First-principles data

1. wurtzite ZnO (space group P63mc), Pd on Zn's site, charge +1, 3 unpaired electrons, no free-carrier scattering, averaged over directions: r2SCAN + T-matrix and Boltzmann transport (remark: this method missed its lab check on dopants that give free carriers; the defect's scattering is probably a little low; leaves out scattering by the defect's spin or reorientation) defect concentration n_d that lowers κ_L by 10% at 300 K 1.4e+19 cm^-3, defect concentration n_d that lowers κ_L by 50% at 300 K 2.8e+20 cm^-3